## CsLaSeTe (space group R3m)
PET-OMAD-S (machine-learned potential) results
bulk modulus: 29 GPa

## Rb2LiIrCl6 (space group I4/m)
DFT-HSE06 results
bulk modulus: 25 GPa

## HfRh2Co (space group P4/mmm)
DFT-PBEsol results
bulk modulus: 227 GPa

## InGa3TeSe2S (space group Cm)
SevenNet-0+D3(BJ) (machine-learned potential) results
bulk modulus: 27 GPa

## Cd6S5Se (space group P-3m1)
DFT-PBEsol results
bulk modulus: 82 GPa

## Ba2MoZnN (space group P4/mmm)
DFT-PBEsol results
bulk modulus: 52 GPa

## Mg4TeS3 (space group Cm)
PET-MAD-S 1.6 (machine-learned potential) results
bulk modulus: 51 GPa

## Ca2PdRh (space group Fm-3m)
DFT-HSE06 results
bulk modulus: 65 GPa

## Sr4As2BrI (space group R-3m)
DFT-PBEsol results
bulk modulus: 30 GPa

## LaInAl2N4 (space group I-4)
DFT-r2SCAN results
bulk modulus: 138 GPa

## MgCd3SeS3 (space group Amm2)
DFT (LDA) results
bulk modulus: 63 GPa

## InGaSeTe (space group P3m1)
MACE-MPA-0+D3(BJ) (machine-learned potential) results
bulk modulus: 28 GPa

## RaPbWO6 (space group P312)
DFT-PBEsol results
bulk modulus: 75 GPa

## NbPtTl (space group F-43m)
DFT-PBEsol results
bulk modulus: 163 GPa

## Ta2TiMo9 (space group Immm)
DFT-PBEsol results
bulk modulus: 255 GPa

## Ba2O2Te (space group C2/m)
DFT-PBEsol results
bulk modulus: 47 GPa